DFT results

EV93 gives a V_Li× center in Li₄NpO₅ [I4/m, No. 87] (30-atom cell) a net spin moment of the cell of 1.998 μB and a largest spin moment on one atom of 0.920 μB. r²SCAN gives Hg substituting for Al in delafossite CuAlO2 [R-3m] (1 in 7) a net spin moment of the cell of 1 μB and a largest spin moment on one atom of 0.131 μB. HSE06 gives a Ge_In center (next to 3 P and 1 Sb) in In₄P₂AsSb [P3m1, No. 156] (1 in 16) (remark: doubtful) a net spin moment of the cell of 0.000 μB and a largest spin moment on one atom of 0.000 μB. r2SCAN+D3(BJ) predicts that a neutral S vacancy (site 2 of 3) in ZrS2 [C2/m] (36-atom cell) (remark: doubtful: the moment doesn't fit the electron count, so bands are partly filled on this k-mesh) has a net spin moment of the cell of 1 μB and a largest spin moment on one atom of 0.157 μB. r2SCAN+rVV10 gives a F_O center (5-fold site) in RbLiCrO₄ [P31c, No. 159] (1 in 24) a net spin moment of the cell of 1 μB and a largest spin moment on one atom of 0.829 μB. r2SCAN+rVV10 predicts that a Cuᵢ× center in Sr₂MgS₃ [P3̄m1, No. 164] (24-atom cell) (remark: doubtful) has a net spin moment of the cell of 0.111 μB and a largest spin moment on one atom of 0.006 μB. HSE06 gives a Cd_Mn center in Zr₂TiMnS₆ [R3, No. 146] (1 in 4) (remark: doubtful) a net spin moment of the cell of 9.003 μB and a largest spin moment on one atom of 4.314 μB. r2SCAN+rVV10 predicts that a Hᵢ× center in TiMnO₄ [Cccm, No. 66] (36-atom cell) has a net spin moment of the cell of 19 μB and a largest spin moment on one atom of 2.970 μB. r²SCAN predicts that a neutral O interstitial in LaFe2 [Fd-3m] (24-atom cell) (remark: doubtful) has a net spin moment of the cell of 32.77 μB. r2SCAN+D3(BJ)-ATM gives Se substituting for Br in NbOCl2Br [C2] (1 in 6) a net spin moment of the cell of 1 μB and a largest spin moment on one atom of 0.609 μB. r²SCAN predicts that a Mg_Mn× center in MgMnC₂O₆ [R3̄, No. 148] (40-atom cell) has a net spin moment of the cell of 15 μB and a largest spin moment on one atom of 4.455 μB. r²SCAN predicts that a Zn_Br× center in a sheet of zinc dibromide (36-atom cell) has a net spin moment of the cell of 1 μB and a largest spin moment on one atom of 0.125 μB.